a-In-Ga-O (cation ratio In:Ga = 1:5), O atom (bonded to 2 In and 2 Ga at 1.83 to 2.36 Å), quenched, defect-free, sample ID 3
functional: r2SCAN meta-GGA
remark: such values missed their lab check; a learned potential made the glass
quadrupole coupling C_Q of ¹⁷O: -3.70 MHz
field-gradient asymmetry η: 0.72

a-Ga-Zn-O (cation ratio Ga:Zn = 5:1), O atom (bonded to 2 Ga and 1 Zn; 2.27 Å from the defect) at interstitial H (charge -1; as a hydroxyl; nearest metals Ga at 2.4 Å, Ga at 2.6 Å, Zn at 2.7 Å, Ga at 3.0 Å and Ga at 3.2 Å)
functional: r2SCAN meta-GGA
remark: such values missed their lab check; a learned potential made the glass; metals trap two of the electrons; includes a lasting rearrangement of the glass
quadrupole coupling C_Q of ¹⁷O: 5.59 MHz
field-gradient asymmetry η: 0.60

a-In-Ga-O (cation ratio In:Ga = 3:1), O atom (bonded to 4 In; 3.21 Å from the defect) at an O vacancy (charge 0; the missing O was bonded to 4 In; nearest metals In at 1.7 Å, In at 2.2 Å, In at 2.4 Å, In at 2.8 Å and In at 3.3 Å)
functional: HSE06 on r²SCAN geometries
remark: such values missed their lab check; a learned potential made the glass; it may ionize in a larger cell
quadrupole coupling C_Q of ¹⁷O: 2.78 MHz

amorphous In-Ga-Zn oxide (In:Ga:Zn = 3:1:1), O atom (bonded to 2 In and 1 Ga; 3.73 Å from the defect) at an O vacancy with one H 2.8 Å away (charge -1; as H on metal; the missing O was bonded to 3 In and 1 Ga; the metals nearest to the vacant site are Ga at 1.4 Å, In at 2.0 Å, In at 2.5 Å, In at 3.6 Å and Ga at 3.9 Å)
functional: LAK on r²SCAN geometries
remark: such values missed their lab check; a learned potential made the glass; metals trap two of the electrons, and in HSE06 such forms are almost never as stable as charge +1
quadrupole coupling C_Q of ¹⁷O: 4.91 MHz

a-In-Ga-O (cation ratio In:Ga = 2:1), O atom (bonded to 4 In; 3.31 Å from the defect) at an O vacancy (charge +2; the missing O was bonded to 3 In; nearest metals In at 2.2 Å, In at 2.3 Å, In at 2.5 Å, In at 3.4 Å and In at 3.4 Å)
functional: r2SCAN meta-GGA
remark: such values missed their lab check; a learned potential made the glass; the sign means little, as η is near 1
quadrupole coupling C_Q of ¹⁷O: 2.94 MHz
field-gradient asymmetry η: 0.96

a-Ga-Zn-O (cation ratio Ga:Zn = 1:2), O atom (bonded to 2 Ga and 2 Zn at 1.88 to 2.15 Å), quenched, defect-free, sample ID 7
functional: r2SCAN meta-GGA
remark: such values missed their lab check; a learned potential made the glass
quadrupole coupling C_Q of ¹⁷O: 3.71 MHz
field-gradient asymmetry η: 0.89

amorphous In-Ga-Zn oxide (In:Ga:Zn = 10:1:1), O atom (bonded to 3 In and 1 Zn at 2.04 to 2.28 Å), defect-free, quenched sample 5
functional: HSE06 on r²SCAN geometries
remark: such values missed their lab check; a learned potential made the glass
quadrupole coupling C_Q of ¹⁷O: 3.64 MHz

amorphous 1:3:2 indium-gallium-zinc oxide, O atom (bonded to 1 In and 2 Ga; 2.77 Å from the defect) at an O vacancy (charge +2; the missing O was bonded to 1 In and 2 Ga; nearest metals Ga at 2.4 Å, In at 2.5 Å, Ga at 2.5 Å, Zn at 2.9 Å and Zn at 3.3 Å)
functional: LAK on r²SCAN geometries
remark: such values missed their lab check; a learned potential made the glass
quadrupole coupling C_Q of ¹⁷O: 5.61 MHz

amorphous 1:4:1 indium-gallium-zinc oxide, O atom (bonded to 1 In and 2 Ga; 3.56 Å from the defect) at interstitial H (charge +1; as a hydroxyl; nearest metals Ga at 2.4 Å, Zn at 2.5 Å, Ga at 3.1 Å, Ga at 3.2 Å and Ga at 3.3 Å)
functional: LAK on r²SCAN geometries
remark: such values missed their lab check; a learned potential made the glass; includes a lasting rearrangement of the glass
quadrupole coupling C_Q of ¹⁷O: 5.41 MHz

amorphous 1:2:1 indium-gallium-zinc oxide, O atom (bonded to 2 Ga and 1 Zn; 3.09 Å from the defect) at an O vacancy (charge +2; the missing O was bonded to 1 In and 2 Zn; nearest metals Zn at 2.0 Å, In at 2.0 Å, Zn at 2.1 Å, Ga at 3.5 Å and In at 3.7 Å)
functional: LAK on r²SCAN geometries
remark: such values missed their lab check; a learned potential made the glass; includes a lasting rearrangement of the glass
quadrupole coupling C_Q of ¹⁷O: 5.80 MHz

amorphous In-Ga-Zn oxide (In:Ga:Zn = 2:1:3), O atom (bonded to 1 In and 2 Zn; 3.48 Å from the defect) at an O vacancy holding one H (charge +1; as H on metal; the missing O was bonded to 3 In; nearest metals In at 2.1 Å, In at 2.2 Å, In at 2.6 Å, Ga at 2.7 Å and Ga at 3.2 Å)
functional: HSE06 on r²SCAN geometries
remark: such values missed their lab check; a learned potential made the glass
quadrupole coupling C_Q of ¹⁷O: 4.07 MHz

amorphous-phase InGaZnO₄, O atom (bonded to 1 Ga and 3 Zn; 2.88 Å from the defect) at interstitial H (charge +1; as a hydroxyl; nearest metals Zn at 2.6 Å, In at 2.6 Å, Ga at 2.6 Å, In at 2.7 Å and Zn at 2.8 Å)
functional: r2SCAN meta-GGA
remark: such values missed their lab check; a learned potential made the glass; includes a lasting rearrangement of the glass
quadrupole coupling C_Q of ¹⁷O: -2.51 MHz
field-gradient asymmetry η: 0.39

amorphous 5:1:3 indium-gallium-zinc oxide, O atom (bonded to 2 In and 2 Zn at 2.03 to 2.32 Å), quenched, defect-free, sample ID 5
functional: r2SCAN meta-GGA
remark: such values missed their lab check; a learned potential made the glass
quadrupole coupling C_Q of ¹⁷O: 4.35 MHz
field-gradient asymmetry η: 0.41

a-In-Ga-O (cation ratio In:Ga = 1:2), O atom (bonded to 2 In and 1 Ga; to 1 In and 2 Ga without the defect; 2.71 Å from the defect) at interstitial H (charge -1; as a hydroxyl; nearest metals Ga at 2.3 Å, Ga at 2.5 Å, Ga at 2.5 Å, Ga at 2.6 Å and In at 3.0 Å)
functional: r2SCAN meta-GGA
remark: such values missed their lab check; a learned potential made the glass; metals trap two of the electrons, and in HSE06 such forms are almost never as stable as charge +1; includes a lasting rearrangement of the glass
quadrupole coupling C_Q of ¹⁷O: 5.10 MHz
field-gradient asymmetry η: 0.63

amorphous-phase Ga₂O₃, O atom (bonded to 3 Ga; 3.37 Å from the defect) at an O vacancy holding one H (charge -1; as H on metal; the missing O was bonded to 3 Ga; nearest metals Ga at 1.7 Å, Ga at 1.7 Å, Ga at 2.0 Å, Ga at 3.3 Å and Ga at 3.3 Å)
functional: LAK on r²SCAN geometries
remark: such values missed their lab check; a learned potential made the glass; metals trap two of the electrons
quadrupole coupling C_Q of ¹⁷O: 5.79 MHz

amorphous In-Zn oxide (In:Zn = 5:1), O atom (bonded to 2 In and 1 Zn; 2.78 Å from the defect) at an O vacancy holding one H (charge -1; as H on metal; the missing O was bonded to 3 In; nearest metals In at 1.9 Å, In at 2.0 Å, In at 3.4 Å, In at 3.5 Å and Zn at 3.5 Å)
functional: LAK on r²SCAN geometries
remark: such values missed their lab check; a learned potential made the glass; it may ionize in a larger cell; metals trap two of the electrons, and in HSE06 such forms are almost never as stable as charge +1
quadrupole coupling C_Q of ¹⁷O: 4.15 MHz